formula  symmetry  case  method  remark  result
W3Se3S2Te  Cm  sheared by +6.75% between the [100] and [010] axes  r2SCAN+rVV10  -  hole mass (harmonic mean over directions) 0.844 m_e; median energy of the optical transitions 4.301 eV
strontium peroxide  I4/mmm  pressure: 3 GPa  HSE06  doubtful  hole mass (harmonic mean over directions) 2.290 m_e
cinnabar (mercury sulfide)  P3_221  -  r2SCAN+D3(BJ)  -  hole mass (harmonic mean over directions) 1.194 m_e
C24H56BiI9N4  P-1  -  HLE16  doubtful: the cell may not be fully relaxed  hole mass (harmonic mean over directions) 4.585 m_e
Sr3Sc2O6  I4/mmm  sheared by +6.75% between the [100] and [001] axes  PBEsol  -  hole mass (harmonic mean over directions) 1.261 m_e; energy relative to the unstrained cell 10.04 meV/atom; shear stress 3.215 GPa
C10H4N4S4  P2_1/c  pressure: 6 GPa  rVV10  doubtful  hole mass (harmonic mean over directions) 0.787 m_e
PtN2  Pa-3  -  WC  -  hole mass (harmonic mean over directions) 0.277 m_e
Li2LaSbTe3S  Pm  -  PBEsol  -  hole mass (harmonic mean over directions) 0.280 m_e
Ag2MgSnS4  I-42m  -  r2SCAN  -  hole mass (harmonic mean over directions) 0.470 m_e
γ-magnesium hydride  Pbcn  uniaxially strained by +1.6% along [010], zero transverse strain  r2SCAN+D4  -  hole mass (harmonic mean over directions) 1.191 m_e; energy relative to the unstrained cell 0.573 meV/atom; uniaxial stress, positive in tension 1.436 GPa
TiSHCl  R3m  -  rVV10  -  hole mass (harmonic mean over directions) 1.218 m_e
CaZnOTe  P6_3mc  -  r2SCAN  -  hole mass (harmonic mean over directions) 0.330 m_e
YVO4  I41/amd  -  MGGAC  doubtful  hole mass (harmonic mean over directions) 4.252 m_e
ordered Cd0.5Mg0.5Se0.5Te0.5  Pmn2_1  -  PBEsol  -  hole mass (harmonic mean over directions) 0.480 m_e; shear modulus (Hill average) 14.14 GPa; Young's modulus (Hill average) 38.27 GPa; Poisson's ratio (Hill average) 0.353; longitudinal speed of sound in a polycrystal 3.624 km/s
zircon-type ScPO4  I41/amd  -  mBJ  doubtful  hole mass (harmonic mean over directions) 3.106 m_e
Be2CuScTe4  Aem2  -  r2SCAN  doubtful  hole mass (harmonic mean over directions) 0.938 m_e
HfSn2S5Se  Cm  -  TM  doubtful  hole mass (harmonic mean over directions) 0.461 m_e
TiSnSe4O12  P-1  -  r2SCAN  doubtful  hole mass (harmonic mean over directions) 2.427 m_e
YAgSe2  C2/m  -1.5% equibiaxial strain in (100)  PBEsol  -  hole mass (harmonic mean over directions) 0.314 m_e; energy relative to the unstrained cell 3.498 meV/atom; mean in-plane stress, positive in tension -1.389 GPa
FePSe  P21/c  -  GAM  -  hole mass (harmonic mean over directions) 0.935 m_e
double perovskite tricalcium tungstate  -  -  MS2  doubtful  hole mass (harmonic mean over directions) 4.311 m_e
KNaMnH6  P4/nmm  -  rMGGAC  doubtful  hole mass (harmonic mean over directions) 2.241 m_e
CdTiN2  P3m1  in the ZnTiN2 lattice  rVV10  -  hole mass (harmonic mean over directions) 0.424 m_e
MgHg2Zn3Te6  P3m1  -2.4% equibiaxial strain in (10-10)  r2SCAN  -  hole mass (harmonic mean over directions) 0.231 m_e; energy relative to the unstrained cell 8.935 meV/atom; mean in-plane stress, positive in tension -1.877 GPa
SiCl3At  Pmn2_1  -  mTASK  doubtful  hole mass (harmonic mean over directions) 5.392 m_e
ScGa3Al2N6  C222  -  PBEsol  doubtful  hole mass (harmonic mean over directions) 2.869 m_e
Sr2Ca4SeTe5  C2/m  -2% uniaxial deformation along [010]  r2SCAN  -  hole mass (harmonic mean over directions) 0.389 m_e; energy relative to the unstrained cell 2.533 meV/atom; uniaxial stress, positive in tension -1.184 GPa
ordered W0.5Mo0.5O3  R3m  -1.5% equibiaxial strain in (0001)  MS2  doubtful  hole mass (harmonic mean over directions) 1.655 m_e
TiWO5  C2/c  -  PBEsol  -  hole mass (harmonic mean over directions) 2.530 m_e
Cu3AgCd2Si2Se4Te4  C2  -  TASK  -  hole mass (harmonic mean over directions) 0.359 m_e
carbon diselenide  Pbcn  pressure: 6 GPa  SG4  doubtful  hole mass (harmonic mean over directions) 0.357 m_e
sodium chloride  -  +1.5% equibiaxial strain in (110)  PBEsol  -  hole mass (harmonic mean over directions) 1.362 m_e; energy relative to the unstrained cell 1.476 meV/atom; mean in-plane stress, positive in tension 0.706 GPa